an O dangling bond (backed by three Hf) with Cl in place of the O near the interface of amorphous HfO2 on monolayer MoS2 (d_int = 2.0 Å (in a-HfO2, from interface #1)) was studied in HSE06+D3(BJ) (remark: one site in one model; shallow levels aren't counted), where its stable charge state across the band gap of monolayer MoS2 equals 0.00 e.